| compound | space group | system | functional | remark | result |
|---|---|---|---|---|---|
| intermediate of the gas-phase ligand exchange Rh(acac)(cod) + AlH(CH3)2 → RhH(cod) + Al(acac)(CH3)2 | - | singlet, with both the old and the new bonds; acac: acetylacetonate, cod: 1,5-cyclooctadiene | ωB97M-V//ωB97X-D3(BJ) | not checked against measurements | H − H(separated reactants) at 298 K -143.3 kJ mol⁻¹ |
| GaAs | F-43m, No. 216 | Ga-site Cu at a perfect 60° dislocation with Ga core, Burgers vector 1/2⟨110⟩, line along ⟨110⟩, glide plane (111), core structure: glide set, with a 5/7 ring and a single period, one defect per 16.0 Å of line | DFT (r2SCAN) | - | nearest-neighbour distance of Cu in the bulk, charge state -2 2.35 angstrom; Löwdin atomic charge on Cu in the bulk (q = -2) 0.74 e |
| Ga2O3 with an amorphous structure | - | O atom (bonded to 3 Ga; 2.53 Å from the defect) at interstitial H (charge -1; as H on metal; nearest metals Ga at 1.6 Å, Ga at 1.8 Å, Ga at 2.8 Å, Ga at 2.8 Å and Ga at 3.0 Å) | LAK on r²SCAN geometries | such values missed their lab check; a learned potential made the glass; usually not the lowest form at this charge; includes a lasting rearrangement of the glass | ¹⁷O quadrupolar coupling constant C_Q 3.78 MHz |
| alpha-Al2O3 | - | point defect Au_Al, charge state -2, Au relaxed off-center | HSE06 (partly with r²SCAN force constants) + T-matrix | not checked against measurements; the defect's scattering is probably a little low; a charged defect's resonance can depend on the cell's size | lowest phonon resonance frequency (sharp or broad resonance) in the scattering phase shifts 2.3 THz |
| proton dissociation step [Ce(C2H5NO2)(OH)(H2O)5]^3+ <=> [CeO(C2H5NO2)(H2O)5]^2+ + H^+ in water | - | ligand, in any protonation state: glycinate | r²SCAN-D4/SMD//B3LYP-D4 with 12 explicit outer waters | the same calculation in ωB97M-V/SMD missed its lab check; the method's mean absolute error on like measurements is 2.6 log units; a species may have a lower form | pKa (25 °C) 0.4 |
| reaction (CH3)2NNH2* → N(CH3)2* + NH2* on Rh(111) precovered with 2.5 Me-amd per nm² | - | 1.57 nm² cell, Me-amd: N,N'-dimethylacetamidinate | r²SCAN+rVV10//rev-vdW-DF2 | the same calculation in rev-vdW-DF2 missed its lab check on clean surfaces' barriers; the slab's lower magnetic state isn't used | forward activation barrier from the adsorbed reactant 0.45 eV |
| amorphous In-Ga-Zn oxide (In:Ga:Zn = 1:3:6) | - | O atom (bonded to 1 In and 3 Zn; 2.11 Å from the defect) at an O vacancy (charge +2; the missing O was bonded to 1 In and 3 Zn; nearest metals Zn at 2.2 Å, Zn at 2.2 Å, Zn at 2.3 Å, In at 2.4 Å and Zn at 3.0 Å) | LAK on r²SCAN geometries | such values missed their lab check; a learned potential made the glass; includes a lasting rearrangement of the glass | ¹⁷O quadrupolar coupling constant C_Q 1.54 MHz |
| single Mn adatom at a close-packed step of Al(100) | - | - | RPBE | the same calculation in r2SCAN+rVV10 missed its lab check on metal adatoms; the adatom is metastable, as it's lower once it enters or rearranges the surface | E_ad at the lower side of the step edge (isolated-atom reference, negative = stable) -2.615 eV |
| alpha-quartz GeO2 | - | palladium hopping between interstitial positions, path: the lowest for long-range travel along one line, charge 0 | DFT (PBEsol) | a rival form or path lies close; not checked against measurements | migration volume (positive if pressure raises the barrier) 1.3 Å3; ∂E_m/∂ε_biax in the (001) plane, tensile strain positive -13 meV/%; lowest (signed) strain coefficient of the migration energy among orientations, under uniaxial tension along [100] -33 meV/%; maximum strain derivative of the migration barrier over orientations, uniaxial stress along [100] (tensile strain positive) 10 meV/% |
| HfB2 | P6/mmm, No. 191 | solute Be atoms, chemical potentials bounded by the elemental phases or spontaneous vacancy formation, competing compounds not considered | RPBE on r²SCAN geometries | the same calculation in r2SCAN missed its lab check; may not be converged with the cell's size; this route is in doubt | equilibrium activation energy for diffusion by the Hf vacancy mechanism, relative to its most stable site (Hf-rich limit) 13.61 eV; activation energy for Hf-vacancy-mediated diffusion at equilibrium under B-rich conditions, referenced to the most stable site 6.28 eV |
| dissociation of adsorbed CH3CH2I into adsorbed CH3CHI and H on CO-precovered Ru(0001) (9.8 CO per nm²) | - | 1.02 nm² of surface per periodic cell | harmonic transition-state theory on RPBE//rev-vdW-DF2 | an adsorbed state may be short-lived; further bonds break past the saddle | log10 of the reverse rate constant in s⁻¹ at 300 °C, per site at unit coverages 10.5 |
| amorphous indium-zinc oxide (1:3 In:Zn) | - | O atom (bonded to 1 In and 3 Zn; 2.69 Å from the defect) at interstitial H (charge -1; as H on metal; nearest metals Zn at 1.6 Å, Zn at 1.7 Å, Zn at 2.0 Å, Zn at 2.6 Å and Zn at 3.4 Å) | DFT (r2SCAN) | not checked against measurements; a learned potential made the glass; usually not the lowest form at this charge; without the cell's charged background, about 0.2 eV higher per unit of positive charge; with the core hole its sign may differ | O 1s binding energy shift in the initial-state approximation, relative to the O mean in the pristine film -0.55 eV; O 1s BE shift (initial state only, same atom, defective minus pristine) -0.15 eV |